DFT results

WNbCN [P4/mmm, tetragonal] was studied in PBEsol, where its mass per unit volume equals 12.04 g/cm3, its mean nearest-neighbour distance equals 2.172 angstrom, its lattice constant a equals 3.100 angstrom, its unit-cell edge length c equals 4.344 angstrom and its average nearest-neighbor distance at the 6-coordinate W site equals 2.185 angstrom.
Within r2SCAN, the Nb-Ag compound NbAg [Pm$\bar{3}$m, cubic] is found to have a mass per unit volume of 9.350 g/cm3, a mean nearest-neighbour distance of 2.850 angstrom, a lattice constant a of 3.291 angstrom and a minimum pair distance r$_{min}$ around Ag sites of 2.850 angstrom.
Within LDA, orthorhombic Hf₂MoTiO₈ [Pmm2] is found to have a mass per unit volume of 8.720 g/cm3, a mean nearest-neighbour distance of 2.006 angstrom, a lattice constant a of 3.459 angstrom, a b of 6.955 angstrom, a unit-cell edge length c of 4.977 angstrom and an average nearest-neighbor distance at the 8-coordinate Mo site of 2.124 angstrom.
Ba$_{2}$CoNbO$_{6}$ (barium cobalt niobium oxide) [P4/mmm, tetragonal] was studied in PBE, where its mass per unit volume equals 6.366 g/cm3, its mean nearest-neighbour distance equals 2.151 angstrom, its lattice constant a equals 4.014 angstrom, its unit-cell edge length c equals 8.458 angstrom and its average nearest-neighbor distance at the 6-coordinate Co site equals 2.092 angstrom.
zinc-blende niobium mononitride [F$\bar{4}$3m, cubic] was studied in PBEsol, where its mass per unit volume equals 6.753 g/cm3, its mean nearest-neighbour distance equals 2.044 angstrom, its lattice constant a equals 4.720 angstrom and its minimum pair distance r$_{min}$ around Nb sites equals 2.044 angstrom. Experiment gives NbN (δ, cubic, B1 (rock-salt), Fm-3m) a density of 8.47 g/cm³ (calculated from X-ray lattice constants).
Within PBE, sodium aluminum molybdate [P2, monoclinic] is found to have a mass per unit volume of 4.559 g/cm3, a mean nearest-neighbour distance of 1.860 angstrom, a lattice constant a of 4.706 angstrom, a b of 5.785 angstrom, a unit-cell edge length c of 4.949 angstrom and a conventional unit cell angle β of 90.02 degrees. In experiments on NaAlMo2O8 (monoclinic, C2/c), the density is 3.638 g/cm³ (theoretical density from crystal structure).
Within PBEsol, β-titanium is found to have a mass per unit volume of 4.836 g/cm3, a mean nearest-neighbour distance of 2.774 angstrom, a lattice constant a of 3.203 angstrom and an average nearest-neighbor distance at the 8-coordinate Ti site of 2.774 angstrom. Measurements on it find a density of 4.35 g/cm³ (β, bcc, high-temperature phase) and a = 3.31 Å (β, bcc, high-temperature phase).
Within rev-vdW-DF2, ScB$_{2}$N$_{3}$ [P6$_{3}$/mmc, hexagonal] is found to have a mass per unit volume of 2.663 g/cm3, a mean nearest-neighbour distance of 1.719 angstrom, a lattice constant a of 2.975 angstrom, a unit-cell edge length c of 17.67 angstrom and an average nearest-neighbor distance at the 3-coordinate Sc site of 1.718 angstrom.